Computed values

CuAu-ordered In₀.₅Ga₀.₅Sb, (001) in-plane biaxial strain of -2% by LDA → lowest optical-branch frequency at the BZ center (negative for an imaginary mode) 39.37 1/cm
tetragonal LiInO₂, uniaxial strain ∥ [001]: +1% by PET-OMAD-S (machine-learned potential) → lowest optical-branch frequency at the BZ center (negative for an imaginary mode) 136.2 1/cm